formula; space group; theory; result
RbTh2Se6; Immm, No. 71; r2SCAN+rVV10; "smallest principal plasma frequency 0.05 eV; max. eigenvalue of the ωp tensor 6.91 eV; rms group velocity of electrons at the Fermi energy 15.39 10⁵ m/s; electron mean free path–resistivity product λρ_0 47.3 10⁻¹⁶ Ω m²; ρ0λ along the optimal transport axis 15.8 10⁻¹⁶ Ω m²; spin polarization P of the electric current (P < 0 for minority spin) 0.0 %"
KCu4S3; Cmcm, No. 63; PBE; "smallest principal plasma frequency 0.51 eV; max. eigenvalue of the ωp tensor 3.27 eV; rms group velocity of electrons at the Fermi energy 3.00 10⁵ m/s; electron mean free path–resistivity product λρ_0 39.3 10⁻¹⁶ Ω m²; ρ0λ along the optimal transport axis 14.3 10⁻¹⁶ Ω m²; ρλ along the worst axis 453.3 10⁻¹⁶ Ω m²"
K3Ni2P2; C2/m, No. 12; PBEsol; "smallest principal plasma frequency 0.41 eV; max. eigenvalue of the ωp tensor 2.77 eV; rms group velocity of electrons at the Fermi energy 2.31 10⁵ m/s; electron mean free path–resistivity product λρ_0 42.4 10⁻¹⁶ Ω m²; ρ0λ along the optimal transport axis 17.4 10⁻¹⁶ Ω m²; ρλ along the worst axis 462.6 10⁻¹⁶ Ω m²"
La4Pt3; I-43d, No. 220; PBEsol; "smallest principal plasma frequency 2.00 eV; max. eigenvalue of the ωp tensor 2.00 eV; rms group velocity of electrons at the Fermi energy 1.92 10⁵ m/s; electron mean free path–resistivity product λρ_0 26.4 10⁻¹⁶ Ω m²; ρ0λ along the optimal transport axis 26.4 10⁻¹⁶ Ω m²; ρλ along the worst axis 26.4 10⁻¹⁶ Ω m²"
YNbCo2Ge2Si2; Immm; r²SCAN; "smallest principal plasma frequency 2.11 eV; max. eigenvalue of the ωp tensor 3.02 eV; electron mean free path–resistivity product λρ_0 23.9 10⁻¹⁶ Ω m²; ρ0λ along the optimal transport axis 17.8 10⁻¹⁶ Ω m²; ρλ along the worst axis 38.3 10⁻¹⁶ Ω m²; rms group velocity of electrons at the Fermi energy 3.30 10⁵ m/s"
Ru3Rh3Ge8; I-4, No. 82; r²SCAN; "smallest principal plasma frequency 1.66 eV; max. eigenvalue of the ωp tensor 2.18 eV; electron mean free path–resistivity product λρ_0 35.6 10⁻¹⁶ Ω m²; ρ0λ along the optimal transport axis 29.7 10⁻¹⁶ Ω m²"
Hg24Pb17Se11; Amm2, No. 38; r²SCAN; "smallest principal plasma frequency 0.33 eV; max. eigenvalue of the ωp tensor 4.84 eV; rms group velocity of electrons at the Fermi energy 7.92 10⁵ m/s; electron mean free path–resistivity product λρ_0 29.5 10⁻¹⁶ Ω m²; ρ0λ along the optimal transport axis 18.9 10⁻¹⁶ Ω m²; spin polarization P of the electric current (P < 0 for minority spin) 0.0 %"
LaZn2Al2; I4/mmm, No. 139; r²SCAN; "smallest principal plasma frequency 3.78 eV; max. eigenvalue of the ωp tensor 5.17 eV; rms group velocity of electrons at the Fermi energy 7.57 10⁵ m/s; electron mean free path–resistivity product λρ_0 17.6 10⁻¹⁶ Ω m²; ρ0λ along the optimal transport axis 15.8 10⁻¹⁶ Ω m²; ρλ along the worst axis 22.7 10⁻¹⁶ Ω m²"